We ran DFT-r2SCAN on tetragonal intermetallic Hf8Zn [I4/mmm] (remark: doubtful: it includes the strain energy of another functional's geometry) and found that its formation energy per atom is 0.03 eV atom⁻¹.
We ran r²SCAN+rVV10 on Pt2S2SeTe [P1] (P1 order with 50% unlike pairs) (remark: doubtful: it includes the strain energy of another functional's geometry) and found that its formation energy per atom is -0.43 eV atom⁻¹.
We ran mBEEF on rhombohedral Ga4AlN2As3 [R3m] (remark: doubtful: it includes the strain energy of another functional's geometry) and found that its formation energy per atom is -0.27 eV atom⁻¹.
We ran DFT-r2SCAN on trigonal sodium chromium chloride Na3CrCl6 [P-31c] and found that its formation energy per atom is -1.87 eV atom⁻¹. In the lab, it shows a formation enthalpy of -415.7 kcal/mol.
We ran DFT (LDA) on monoclinic intermetallic Ni5CoCu4Bi2 [Cm] (remark: doubtful: it includes the strain energy of another functional's geometry) and found that its formation energy per atom is 0.25 eV atom⁻¹.
When tetragonal intermetallic Pd8CuAgIn6 [I4/mmm] is calculated with SOGGA (remark: doubtful: it includes the strain energy of another functional's geometry), the formation energy per atom is -0.44 eV atom⁻¹.
When Cs3TeO4F [I4/mcm] is calculated with DFT-HSE06, the formation energy per atom is -1.72 eV atom⁻¹.
When Na2Li2TiS2O2 [C2/m] is calculated with DFT-HSE06, the formation energy per atom is -1.74 eV atom⁻¹.